PBEsol ΔSCF on r²SCAN+rVV10 geometries run on a-SiO2 (4.1 OH/nm²), surface O atom (bonded to Si, and to Ta of the adsorbate; 0.4 Å below the adsorbate-free surface's top heavy atom; one of 3 alike) beside the adsorbed product of the step O-H* + (O)2TaCl3* → (O)3TaCl2* + HCl (earlier: TaCl5 binds at O-H and loses Cl as HCl, then the grafted group loses Cl as HCl to another O-H), adsorbate coverage of 0.69 per nm² (remark: its lab check passed, but had no case like this; one small patch, and a learned potential made the glass; the surface is metastable, as it has a lower form; the product may have lower forms) finished: O 1s binding energy (referenced to the vacuum level of the adsorbate-free surface, calibrated to one measured line) = 537.79 eV, ΔBE(O 1s) vs. the substrate peak = -0.37 eV